Computed values

DFT (r2SCAN) gives cubic double perovskite Cs$_{2}$BiInBr$_{6}$ a net magnetization of 0.00 Bohr magnetons per atom.
DFT (r2SCAN) gives F18 Sr3 Ti4 (space group P-1) (remark: the magnetic order is undecided) a net magnetization of 0.16 Bohr magnetons per atom.
DFT (r2SCAN) gives NpPt2Si2 (space group I4/mmm) an E$_{f}$ of -0.97 eV atom⁻¹.
r2SCAN+U gives F6 Mn1 Nb1 (space group P-1) a net magnetization of 0.00 Bohr magnetons per atom.
DFT (r2SCAN) predicts that B2 Eu1 F2 O3 (space group Pnma) has an E$_{f}$ of -3.10 eV atom⁻¹.
r2SCAN+rVV10 gives BaAg2C3S2 (space group P-3m1) an E$_{f}$ of -0.61 eV atom⁻¹.
DFT (r2SCAN) gives monoclinic Nb$_{6}$C$_{5}$ (space group C2/m) a net magnetization of 0.00 Bohr magnetons per atom.
As measured, NaClO4 (Cmcm) has a density of 2.52 g/cm³ (orthorhombic) and a cohesive energy of 2.818 eV per atom. DFT (r2SCAN) predicts that anhydrite-type sodium perchlorate has a density of 2.57 g/cm³, an energy above the convex hull of competing phases of 66 meV atom⁻¹ and an atomization energy per atom of 2.94 eV atom⁻¹.
DFT (r2SCAN) gives BaPtF$_{6}$ (barium hexafluoroplatinate) (space group R-3) a density of 6.52 g/cm³, an energy above the convex hull of competing phases of -207 meV atom⁻¹ and an atomization energy per atom of 4.30 eV atom⁻¹.
r2SCAN+U predicts that Cs3 Ni1 O6 (space group P-1) has a density of 3.96 g/cm³.
an optimally tuned hybrid (PBE-based) gives ordered Ba$_{0.5}$Sr$_{0.5}$Au$_{2}$O$_{2}$ (space group I-4m2) a tuned percentage of short-range HF exchange of 31.7 % and a ⟨r²⟩ − ⟨r⟩² of the Wannier function used for tuning of 1.27 Å².
r2SCAN+rVV10 gives N1 Ni4 O11 Rb2 (space group P3m1) a density of 3.72 g/cm³, an energy above the convex hull of competing phases of 2 meV atom⁻¹, an atomization energy per atom of 4.33 eV atom⁻¹ and a N(E$_{F}$) of 0.10 per eV per atom.
hybrid DFT (HSE06) predicts that Pb$_{2}$InNbO$_{6}$ (lead indium niobate) (space group R3) has a calculated direct band gap of 3.89 eV.
DFT (r2SCAN) gives Cs2CuBeF6 (space group P-1) a cell volume per atom of 17.5 Å^3/atom.
When Hg (rhombohedral, R-3m) is measured, the density is 14.492 g/cm³ (X-ray density). When Hg (solid, R-3m) is measured, the cohesive energy is 0.674 eV per atom (0 K). DFT (r2SCAN) predicts that Hg (space group I4/mcm) has a density of 11.46 g/cm³, an energy above the convex hull of competing phases of 17 meV atom⁻¹ and an atomization energy per atom of 0.45 eV atom⁻¹.
DFT (r2SCAN) predicts that F5 Fr1 Ga1 Rb1 (space group Pmmm) has an E$_{f}$ of -3.03 eV atom⁻¹.